Computed values

Ti₄Ta₃VMn₂ [Amm2, #38] by BLYP (remark: doubtful: it includes the strain energy of another functional's geometry) => mixing energy relative to Ti₂V₂Mn and Ti₂Ta₂Mn in the I4/mmm structure 36.23 meV/atom